Formula & Symmetry & System & Method & Remark & Energy of formation [eV per atom] & observed \\
\hline
MoTaSe$_3$Te & Pmm2 & - & r2SCAN+rVV10 & - & -0.69 & - \\
Ni$_2$Co$_2$Ta$_7$Zr & Cmm2 & - & r2SCAN & - & -0.20 & - \\
Sb2OSSe & C2/m & sheet, 1 layer & r2SCAN+D3(BJ) & - & -0.59 & - \\
Au$_2$CsAs & Cmcm & - & r2SCAN & - & -0.45 & - \\
Ga$_2$Y$_5$Ge$_2$ & Cm & - & optB88-vdW & doubtful: it includes the strain energy of another functional's geometry & -0.75 & - \\
silver(I) chloride (AgCl) & R3m & - & rev-vdW-DF2 & doubtful: it includes the strain energy of another functional's geometry & -0.53 & AgCl (Fm-3m): formation enthalpy = -127 kJ/mol, or -0.6581 eV/atom (298.15 K) \\
PbSnPd$_4$Sc$_4$ & P4/m & - & SCAN+rVV10 & doubtful: it includes the strain energy of another functional's geometry & -0.96 & - \\
Ga$_2$In$_3$As$_4$Sb & Cm & - & vdW-DF3-opt2 & doubtful: it includes the strain energy of another functional's geometry & -0.19 & - \\
MoNbGe$_4$ & C2/m & - & SCAN+rVV10 & doubtful: it includes the strain energy of another functional's geometry & -0.30 & - \\
TeS & C2 & - & r2SCAN+D3(BJ) & - & -0.02 & - \\
Co$_7$Ti$_2$ & Fmmm & - & r2SCAN & doubtful & -0.18 & - \\
TaPd8 & I4/mmm & - & r2SCAN+SOC & doubtful: it includes the strain energy of another functional's geometry & -0.33 & - \\
CrB-type tantalum monoboride & - & - & r2SCAN & - & -0.87 & - \\
InAlLa$_4$O & I4mm & - & r2SCAN+D3(BJ) & - & -1.15 & - \\
dicopper oxide (Cu$_2$O) & P4$_3$2$_1$2 & - & vdW-DF2 & doubtful: it includes the strain energy of another functional's geometry & -0.40 & Cu2O (cuprite, Pn-3m): formation enthalpy = -168.6 kJ/mol (298 K) \\
ZnMgSr & P4/nmm & - & r2SCAN & - & -0.17 & - \\
Mn7AsP3 & P-6m2 & - & PET-OMat-S (machine-learned potential) & - & -0.42 & - \\
SnNb$_2$Ba$_3$O$_9$ & P-3m1 & - & SevenNet-0 (machine-learned potential) & - & -2.60 & - \\
double perovskite RuNiLa$_2$O$_6$ & - & - & PBEsol & - & -2.24 & - \\
Sr4BiSbO & Cmcm & - & PBEsol & - & -1.58 & - \\
RhTa$_8$ & I4/mmm & - & HSE06 & doubtful: it includes the strain energy of another functional's geometry & -0.20 & - \\
Ni2Pt2Ag5 & Immm & - & r2SCAN & - & 0.08 & - \\
Ni$_2$CoAl$_{12}$ & C2/m & - & r2SCAN-L & doubtful: it includes the strain energy of another functional's geometry & -0.20 & - \\
W$_4$TiSi$_{10}$ & I4/mmm & - & r2SCAN+SOC & - & -0.31 & - \\
BaSrCu2O8 & P1 & - & AM05 & doubtful: it includes the strain energy of another functional's geometry & -1.13 & - \\
LiK$_5$Sb$_2$ & R-3m & - & HSE06 & doubtful: it includes the strain energy of another functional's geometry & -0.49 & - \\
Sc4SbP2S & Cmmm & - & vdW-DF3-opt2 & - & -1.53 & - \\
Cu$_5$AgPt$_4$ & P4/mmm & - & PBEsol & - & -0.09 & - \\
Tl$_2$Pd$_3$Se$_2$ & R-3m & - & PET-OMAD-S (machine-learned potential) & - & -0.35 & - \\
TiAgCu$_3$Te$_4$ & I222 & - & HSE06 & - & -0.43 & - \\
Ba3Sr5Bi8O20 & Pm & - & PBEsol & - & -2.02 & - \\
Mo8Cr & I4/mmm & - & r2SCAN & - & 0.06 & - \\